Calculated properties

DFT-r2SCAN run on tetragonal HfCuSiAs [#129], (113) slab finished: surface energy σ = 1.50 J/m²